DFT results

Within GFN1-xTB (tight binding), orthorhombic ordered W0.75Mo0.25Se2 (No. 44) (-1.5% biaxial strain in the (010) plane) is found to have a calculated band-gap energy of 1.3 eV.